[a mean-field microkinetic model on optB88-vdW//rev-vdW-DF2 (worse than guessing on published processes)] thermal ALD of Ni on Ni(111) from Ni(CH2CHCH2)2, then O2, doses: 10 Pa for 2 s then 100 Pa for 10 s, with 5 s purges (remark: this model missed its lab check; the growth of metal is probably false, as such processes give oxides; the model has no sink for the precursor's carbon, so any that stays limits growth; saturation is unsure, as dense layers rebuild the surface; no growth of Ni, with solid NiO favoured; that may be false, as this functional puts deposition too far uphill): net growth per cycle (GPC) of Ni at 100 °C = 0.00 atoms/nm²